Computed values

With r2SCAN, we obtain for V_As near the Al2O3/In0.5Ga0.5As(110) interface (0.6 Å into the In0.5Ga0.5As from interface 1, the upper (110) face of In0.5Ga0.5As against Al2O3, at a site bonded to 1 Al + 2 Ga + 1 In) (remark: one site in one model; shallow levels aren't counted; includes a wider rearrangement of the stack) a most stable defect charge state with the Fermi energy at the valence-band maximum of In0.5Ga0.5As of 1 e and an equilibrium charge state with EF at the conduction band edge of In0.5Ga0.5As of -1 e.